formula, space group, case, theory, remark, energy relative to the P42/mmc structure [meV/atom]
PdO (palladous oxide), "P63mc, No. 186", -, PBE, "doubtful: a missing or small moment may come from starting with too little spin, or none", 461.7
rock-salt zinc monoxide, "Fm-3m, No. 225", initial structure: rock salt, AM05, -, -201.7